Al2TeSe4 [C2/m] (on the lattice of Ga2TeSe4) was studied in rVV10, where its hole mass (harmonic mean over directions) equals 0.668 m_e.
TaV7 [I4/mmm] was studied in HSE06, where its lowest optical phonon at the zone centre (negative if imaginary) equals 88.57 cm⁻¹.
Within PET-OMat-S (machine-learned potential), the Ti-Co-Cu-Rh compound Ti₂Co₄CuRh [P4/mmm] is found to have a volume of 12 Å³/atom.
Within PBEsol, Sr3Cr2O8 [R-3m] (+0.75% uniaxial strain along [0001]) is found to have a computed band gap of 0.0 eV.